Simulation summary

Crystal & Space group & Case & Theory & Remark & Formation energy [eV] \\
\hline
Pb$_{4}$S$_{3}$Te & Cm, #8 & neutral S vacancy (6-fold site), supercell size: 32 atoms, reference: pure elements & r2SCAN+rVV10 & - & 2.6 \\
Al$_{4}$PAsSb$_{2}$ & Amm2, #38 & neutral Al antisite on the Sb site, supercell size: 48 atoms, reference: pure elements & MS-PBEl & doubtful: it includes the strain energy of another functional's geometry & 2.4 \\
Ga$_{3}$N$_{2}$As & P6$_{3}$mc, #186 & neutral Ga vacancy (next to 3 N), supercell size: 48 atoms, reference: pure elements & r²SCAN & - & 1.9 \\
HPbSeBr & C2/m & neutral Pb vacancy, 24-atom cell, from the pure elements & rVV10 & - & 2.4 \\
Ta$_{4}$Mo$_{3}$Ir & Pmmm, #47 & neutral Ta vacancy (next to 2 Ir and 6 Mo), supercell size: 32 atoms, reference: pure elements & r2SCAN+SOC & - & 4.6 \\
Zr$_{2}$Cu$_{2}$Si$_{2}$AsP & P4mm, #99 & neutral interstitial Cu, supercell size: 32 atoms, reference: pure elements & r2SCAN-L & doubtful: it includes the strain energy of another functional's geometry & 1.5 \\
HfMn$_{4}$Al & F$\bar{4}$3m, #216 & neutral Mn vacancy, supercell size: 24 atoms, reference: pure elements & GGA-PBEsol & - & 1.9 \\
MgZnGe3O8 & Cm & neutral Ge vacancy (site 1 of 2), 26-atom cell, from the pure elements & PET-OMat-S (machine-learned potential) & - & 9.5 \\
PtVMoSe$_{6}$ & - & neutral Mo antisite on the Se site (next to 2 Mo and 1 Pt) in a sheet, supercell size: 27 atoms, reference: pure elements & GGA-PBEsol & - & 3.7 \\
In$_{4}$GaP$_{3}$Sb$_{2}$ & I$\bar{4}$m2, #119 & neutral Sb antisite on the P site (next to 4 In), supercell size: 30 atoms, reference: pure elements & HSE & doubtful: it includes the strain energy of another functional's geometry & 0.2 \\
Lu$_{5}$Tl$_{3}$ & P6$_{3}$/mcm, #193 & neutral Tl vacancy, 32-atom supercell, Tl-rich conditions & r2SCAN+SOC & doubtful: it includes the strain energy of another functional's geometry & 2.5 \\
Zr$_{3}$Co$_{2}$Cu$_{3}$ & P31m, #157 & neutral C interstitial, supercell size: 24 atoms, reference: pure elements & HSE & doubtful: it includes the strain energy of another functional's geometry & 0.4 \\
ScSb$_{3}$Se$_{3}$Te$_{3}$ & Cm, #8 & neutral interstitial Se, supercell size: 30 atoms, reference: pure elements & LDA & doubtful: it includes the strain energy of another functional's geometry & 0.9 \\
Sc$_{2}$PdAg & Fm$\bar{3}$m, #225 & neutral Pd vacancy, supercell size: 32 atoms, reference: pure elements & optB88-vdW & doubtful: it includes the strain energy of another functional's geometry & 2.7 \\
WSi$_{2}$C$_{3}$ & P3m1, #156 & neutral H interstitial, supercell size: 24 atoms, reference: pure elements & LDA & doubtful: it includes the strain energy of another functional's geometry & -0.2 \\
Re1 S5 Se1 Ta2 & Cm, #8 & neutral S antisite on the Se site, supercell size: 36 atoms, reference: pure elements & r2SCAN+D3(BJ) & - & -0.5 \\
LaPd$_{6}$Bi & P4/mmm, #123 & neutral interstitial Pd, supercell size: 32 atoms, reference: pure elements & LAK & doubtful: it includes the strain energy of another functional's geometry & 2.5 \\
Ge$_{7}$Si & P2$_{1}$/m, #11 & neutral Si antisite on the Ge site (site 5 of 7), 64-atom supercell, Ge-rich conditions & HSE & doubtful: it includes the strain energy of another functional's geometry & -0.1 \\
MgCu$_{6}$Al & P$\bar{6}$m2, #187 & neutral Mg antisite on the Cu site (site 1 of 2), supercell size: 24 atoms, reference: pure elements & GGA-PBEsol & - & 0.6 \\
Mg$_{5}$Ag$_{4}$Zn & P4/mmm, #123 & neutral Mg vacancy (site 3 of 3), supercell size: 40 atoms, reference: pure elements & r²SCAN & - & 1.1 \\
ZrIrAs & P31m & neutral As-on-Ir antisite, 27-atom cell, from the pure elements & MACE-MPA-0 (machine-learned potential) & - & 1.5 \\
Y6IrO12 & R-3 & neutral O interstitial, 38-atom cell, from the pure elements & SevenNet-l3i5 (machine-learned potential) & - & 1.2 \\
ZrMo$_{3}$S$_{7}$Te & P3m1, #156 & neutral S vacancy (site 6 of 7), supercell size: 36 atoms, reference: pure elements & r2SCAN+rVV10 & doubtful: it includes the strain energy of another functional's geometry & 3.6 \\
Hf$_{2}$CN & R3m, #160 & neutral Hf vacancy (next to 3 C and 1 N), supercell size: 28 atoms, reference: pure elements & PET-MAD-S 1.6 (machine-learned potential) & - & 5.7 \\
Ni$_{2}$InSn & Pmm2, #25 & neutral Sn vacancy (site 2 of 3), supercell size: 24 atoms, reference: pure elements & r2SCAN+SOC & - & 2.5 \\
Mg3S2Se & Cc & neutral Se-on-S antisite (site 2 of 2), 72-atom cell, from the pure elements & MACE-MPA-0 (machine-learned potential) & - & 0.4 \\
TiTaIr2 & P4/mmm & neutral Ir-on-Ti antisite, 32-atom cell, from the pure elements & LDA & doubtful: it includes the strain energy of another functional's geometry & 0.5 \\
In$_{2}$Al$_{4}$P$_{5}$Sb & Cm, #8 & neutral H interstitial, supercell size: 36 atoms, reference: pure elements & GGA-PBEsol & - & 1.5 \\
TiSn$_{3}$NbS$_{10}$ & P3m1, #156 & neutral Ti antisite on the Sn site (site 2 of 3), supercell size: 45 atoms, reference: pure elements & rVV10 & - & -2.4 \\
Zr$_{3}$IrGa$_{5}$ & P31m, #157 & neutral Ga vacancy (12-fold site), supercell size: 27 atoms, reference: pure elements & HSE & doubtful: it includes the strain energy of another functional's geometry & 2.0 \\
Sc3Rh2Al & P4/mmm & neutral Rh-on-Sc antisite (next to 4 Al, 4 Rh and 6 Sc), 24-atom cell, from the pure elements & PET-OMAD-S (machine-learned potential) & - & 0.6 \\
ScHf$_{3}$Zr$_{2}$ & P$\bar{6}$2m, #189 & neutral Zr antisite on the Sc site, supercell size: 48 atoms, reference: pure elements & SevenNet-0 (machine-learned potential) & - & 0.1 \\